Calculated properties

At the PBEsol level, SrB2C2 in I4/mcm shows a shear modulus (Hill average) of 96.65 GPa, a Young's modulus (Hill average) of 233.9 GPa, an elastic constant C11 of 384.1 GPa, an elastic constant C12 of 196.5 GPa and an elastic constant C13 of 25.36 GPa. According to MACE-MPA-0 (machine-learned potential), tetragonal HfRh$_2$Co in P4/mmm has a shear modulus (Hill average) of 81.49 GPa, a Young's modulus (Hill average) of 213.3 GPa, an elastic constant C11 of 245.6 GPa, an elastic constant C12 of 135.4 GPa, an elastic constant C13 of 163.7 GPa and an elastic constant C33 of 262.5 GPa. At the PBEsol level, monoclinic Ag$_2$CdGeTe$_3$Se in Cm shows a shear modulus (Hill average) of 14.19 GPa, a Young's modulus (Hill average) of 38.66 GPa, a highest zone-centre vibration of the computed cell of 234.8 cm⁻¹, an energy of mixing from Ag2CdGeTe4 and Ag2CdGeSe4 in the I-42m structure of 5.449 meV/atom, a Poisson's ratio (Hill average) of 0.362 and a longitudinal speed of sound in a polycrystal of 3.304 km/s. At the PBEsol level, monoclinic FrBrCl in C2/m shows a shear modulus (Hill average) of 4.83 GPa, a Young's modulus (Hill average) of 12.37 GPa, a Poisson's ratio (Hill average) of 0.281, a longitudinal speed of sound in a polycrystal of 1.880 km/s and a transverse speed of sound in a polycrystal of 1.038 km/s.